YAG (Y3Al5O12) (space group Ia-3d), Pd on Y's site / HSE06 hybrid DFT (remark: a charge may not be stable; the carriers may be the host's own; a further charge may be stable) / most positive thermodynamically stable charge state: 2 e
TiF4 adsorbed on Al-terminated Al3Ti(110) precovered with 3.6 CH3CH(CH2)CH3 per nm², 1.4 nm² cell / RPBE//rev-vdW-DF2 (remark: the same calculation in rev-vdW-DF2 missed its lab check on clean surfaces) / adsorption energy (negative values indicate binding): 0.21 eV / change in E_ads with respect to the pristine surface (positive = less strongly bound): 1.45 eV
In migration in bulk Cu / DFT (PBEsol) (remark: the same calculation in r2SCAN missed its lab check) / E(substitutional In) − E(most stable In state there): 0.00 eV / energy of the In_Cu–V_Cu pair relative to the most stable In state there: 0.96 eV
monoclinic ZrO2 (space group P21/c), La on Zr's site next to Si on Zr's site, charge -1, C1 symmetry, local vibrational mode: the 3rd highest of 3 / PBEsol at r²SCAN's lattice (remark: its lab check passed, but had no case like this; may lie within the host's longitudinal optical band) / harmonic vibrational frequency: 800 1/cm